Computed values

* hydroxylated monoclinic HfO2(-111), with 2.3 terminal OH and 2.3 bridging OH per nm², surface Hf atom (bonded to 6 O, and to Cl of the adsorbate; 1.8 Å below the adsorbate-free surface's top heavy atom; one of 2 alike) beside intact adsorbed Si(nPr)Cl3, coverage 0.76 per nm²: r2SCAN on r2SCAN+rVV10 geometries (remark: at best metastable, as a reacted form is lower) Bader charge on Hf in the ground state 2.64 e, Bader charge of Hf with the core hole (hole charge included) 2.77 e, full span of initial-state Hf 4f7/2 XPS shifts within the set of like atoms (highest − lowest) 0.24 eV